Calculated properties

BEEF-vdW gives calcium trisulfide (CaS3) (P-421m, No. 113) an elastic constant C11 of 53.89 GPa, an elastic constant C12 of 64.29 GPa, an elastic constant C13 of 12.05 GPa, an elastic constant C33 of 54.37 GPa, an elastic constant C44 of 7.49 GPa and a highest zone-centre vibration of the computed cell of 445.9 cm⁻¹. SevenNet-0 (machine-learned potential) gives NaOsF6 (R-3, No. 148) (remark: doubtful: the cell is unstable against strain in DFT) an elastic constant C11 of 23.81 GPa, an elastic constant C12 of 37.47 GPa, an elastic constant C13 of 18.98 GPa, an elastic constant C33 of 27.93 GPa and an elastic constant C44 of 6.03 GPa. HSE06 hybrid DFT predicts that K2InF5 (P4/mmm, No. 123) (remark: doubtful: the cell is unstable against strain in DFT) has an elastic constant C11 of 31.48 GPa, an elastic constant C12 of 3.96 GPa, an elastic constant C13 of 6.59 GPa, an elastic constant C33 of 109.4 GPa and an elastic constant C44 of -5.86 GPa. SevenNet-0 (machine-learned potential) predicts that TiV2Ru (F-43m, No. 216) has an elastic constant C11 of 239.8 GPa, an elastic constant C12 of 158.5 GPa and an elastic constant C44 of -28.08 GPa. DFT (PBEsol) gives Pb3HgSe2Te2 (R3m, No. 160) (remark: doubtful: the cell is unstable against strain in DFT) an elastic constant C11 of 50.31 GPa, an elastic constant C12 of 60.50 GPa, an elastic constant C13 of 39.57 GPa, an elastic constant C33 of 64.76 GPa and an elastic constant C44 of -19.83 GPa. rigid-ion Morse (force field) gives Ba2MgO3 (P-3m1, No. 164) (remark: doubtful: the cell is unstable against strain in DFT) an elastic constant C11 of 61.07 GPa, an elastic constant C12 of 89.10 GPa, an elastic constant C13 of 56.49 GPa, an elastic constant C33 of 150.3 GPa and an elastic constant C44 of 52.48 GPa. HSEsol predicts that TiRh2Al (P4/mmm, No. 123) (remark: doubtful: the cell is unstable against strain in DFT) has an elastic constant C11 of 234.3 GPa, an elastic constant C12 of 293.6 GPa, an elastic constant C13 of 142.8 GPa, an elastic constant C33 of 414.6 GPa and an elastic constant C44 of 91.65 GPa. PET-MAD-S 1.6 (machine-learned potential) predicts that Ti2HfVGe2 (P-4m2, No. 115) has an elastic constant C11 of 136.7 GPa, an elastic constant C12 of 147.5 GPa, an elastic constant C13 of 69.44 GPa, an elastic constant C33 of 278.7 GPa and an elastic constant C44 of 57.35 GPa. DFT (PBEsol) gives YZr2NbO8 (I-4, No. 82) an elastic constant C11 of 327.6 GPa, an elastic constant C12 of 103.2 GPa, an elastic constant C13 of 87.49 GPa, an elastic constant C33 of 293.6 GPa and an elastic constant C44 of 27.43 GPa. PET-OMat-S (machine-learned potential) predicts that Pd2AgSn (P4/mmm, No. 123) has an elastic constant C11 of 114.3 GPa, an elastic constant C12 of 116.0 GPa, an elastic constant C13 of 101.2 GPa, an elastic constant C33 of 149.0 GPa and an elastic constant C44 of 33.21 GPa. HISS predicts that Ra2ZnSO6 (Fm-3m, No. 225) has an elastic constant C11 of -40.28 GPa, an elastic constant C12 of 234.1 GPa and an elastic constant C44 of 110.4 GPa. HSE06 hybrid DFT gives TaNiGe2 (P4/mmm) (remark: doubtful: the cell is unstable against strain in DFT) an elastic constant C11 of 79.40 GPa, an elastic constant C12 of 270.3 GPa, an elastic constant C13 of 158.3 GPa, an elastic constant C33 of 206.8 GPa and an elastic constant C44 of 15.34 GPa. PET-OMat-S (machine-learned potential) gives Na2TlSbSe4 (I-42m) an elastic constant C11 of 35.71 GPa, an elastic constant C12 of 12.72 GPa, an elastic constant C13 of 11.71 GPa, an elastic constant C33 of 18.21 GPa and an elastic constant C44 of 4.70 GPa. DFT (PBEsol) predicts that NbZr2Zn3 (P4/mmm, No. 123) (remark: doubtful: the cell is unstable against strain in DFT) has an elastic constant C11 of 110.5 GPa, an elastic constant C12 of 149.6 GPa, an elastic constant C13 of 119.2 GPa, an elastic constant C33 of 130.8 GPa and an elastic constant C44 of 62.22 GPa. HSE06 hybrid DFT predicts that IrGe (P4/nmm, No. 129) (remark: doubtful: the cell is unstable against strain in DFT) has an elastic constant C11 of 187.9 GPa, an elastic constant C12 of 280.1 GPa, an elastic constant C13 of 157.1 GPa, an elastic constant C33 of 311.2 GPa and an elastic constant C44 of 49.65 GPa. DFT-LDA predicts that BaAlSb2O8 (P-3m1, No. 164) (remark: doubtful: the cell is unstable against strain in DFT) has an elastic constant C11 of 122.1 GPa, an elastic constant C12 of 95.23 GPa, an elastic constant C13 of 31.56 GPa, an elastic constant C33 of 104.5 GPa and an elastic constant C44 of -30.78 GPa. PET-MAD-S 1.6 (machine-learned potential) gives PdIn2 (R-3m) (remark: doubtful: the cell is unstable against strain in DFT) an elastic constant C11 of 68.38 GPa, an elastic constant C12 of 54.99 GPa, an elastic constant C13 of 60.85 GPa, an elastic constant C33 of 130.8 GPa and an elastic constant C44 of -20.43 GPa. PET-OMat-S (machine-learned potential) predicts that Pt5Ga (P-62m) has an elastic constant C11 of 240.3 GPa, an elastic constant C12 of 248.2 GPa, an elastic constant C13 of 174.4 GPa, an elastic constant C33 of 277.4 GPa and an elastic constant C44 of 8.12 GPa. r2SCAN meta-GGA predicts that Ti3InN (Pm-3m, No. 221) has an elastic constant C11 of 126.1 GPa, an elastic constant C12 of 182.4 GPa and an elastic constant C44 of 26.82 GPa. EAM (force field) predicts that Ti4Mg3 (P6/mmm, No. 191) has an elastic constant C11 of 147.9 GPa, an elastic constant C12 of 81.25 GPa, an elastic constant C13 of 66.19 GPa, an elastic constant C33 of 183.8 GPa and an elastic constant C44 of -28.83 GPa. PET-OMAD-S (machine-learned potential) predicts that W4RhAl5 (P4/m, No. 83) has an elastic constant C11 of 305.9 GPa, an elastic constant C12 of 123.3 GPa, an elastic constant C13 of 148.1 GPa, an elastic constant C33 of 268.0 GPa and an elastic constant C44 of 84.75 GPa. HISS gives MoRuNiAl (F-43m) (remark: doubtful: the cell is unstable against strain in DFT) an elastic constant C11 of 137.1 GPa, an elastic constant C12 of 280.6 GPa and an elastic constant C44 of 112.7 GPa. HSE06 hybrid DFT predicts that VTaC (R3m, No. 160) (remark: doubtful: the cell is unstable against strain in DFT) has an elastic constant C11 of 344.3 GPa, an elastic constant C12 of 191.1 GPa, an elastic constant C13 of 181.7 GPa, an elastic constant C33 of 352.6 GPa and an elastic constant C44 of -202.6 GPa. DFT (PBEsol) gives Pb3HgS2Se2 (R3m, No. 160) (remark: doubtful: the cell is unstable against strain in DFT) an elastic constant C11 of 58.04 GPa, an elastic constant C12 of 76.48 GPa, an elastic constant C13 of 48.24 GPa, an elastic constant C33 of 80.88 GPa and an elastic constant C44 of -18.56 GPa. PET-OMat-S (machine-learned potential) predicts that Ba2Au (P-3m1, No. 164) has an elastic constant C11 of 22.74 GPa, an elastic constant C12 of 4.35 GPa, an elastic constant C13 of -0.89 GPa, an elastic constant C33 of -0.12 GPa and an elastic constant C44 of 0.06 GPa. rVV10 gives CdGe2SeTe2 (P3m1, No. 156) (remark: doubtful: the cell is unstable against strain in DFT) an elastic constant C11 of 67.27 GPa, an elastic constant C12 of 29.25 GPa, an elastic constant C13 of 15.26 GPa, an elastic constant C33 of 33.23 GPa and an elastic constant C44 of -10.15 GPa. rigid-ion Morse (force field) gives strontium zincate (SrZnO2) (R-3m, No. 166) (remark: doubtful: it relaxed to a cell whose proportions differ from the given one's by over 8%) an elastic constant C11 of 54.09 GPa, an elastic constant C12 of 22.19 GPa, an elastic constant C13 of 34.88 GPa, an elastic constant C33 of 205.2 GPa and an elastic constant C44 of -36.30 GPa. rigid-ion Morse (force field) predicts that ScLiO2 (R-3m, No. 166) has an elastic constant C11 of 220.6 GPa, an elastic constant C12 of 64.79 GPa, an elastic constant C13 of 59.40 GPa, an elastic constant C33 of 385.1 GPa, an elastic constant C44 of -9.23 GPa and a highest zone-centre vibration of the computed cell of 960.7 cm⁻¹. MACE-MPA-0 (machine-learned potential) gives PtNi2Si2 (P4/mbm, No. 127) an elastic constant C11 of 207.9 GPa, an elastic constant C12 of 211.8 GPa, an elastic constant C13 of 169.6 GPa, an elastic constant C33 of 242.4 GPa and an elastic constant C44 of 31.88 GPa. PET-OMat-S (machine-learned potential) predicts that ScPt2 (I4/mmm, No. 139) (remark: doubtful: the cell is unstable against strain in DFT) has an elastic constant C11 of 127.5 GPa, an elastic constant C12 of 181.6 GPa, an elastic constant C13 of 131.9 GPa, an elastic constant C33 of 204.6 GPa and an elastic constant C44 of 48.89 GPa. MACE-MPA-0 (machine-learned potential) gives CdMg2Cu2 (I4/mmm) (remark: doubtful: the cell is unstable against strain in DFT) an elastic constant C11 of 23.64 GPa, an elastic constant C12 of 65.56 GPa, an elastic constant C13 of 42.94 GPa, an elastic constant C33 of 92.41 GPa and an elastic constant C44 of -13.18 GPa. r2SCAN meta-GGA predicts that In2CoSn (P63/mmc, No. 194) (remark: doubtful: the cell is unstable against strain in DFT) has an elastic constant C11 of 24.91 GPa, an elastic constant C12 of 157.8 GPa, an elastic constant C13 of 55.22 GPa, an elastic constant C33 of 74.14 GPa and an elastic constant C44 of 3.85 GPa.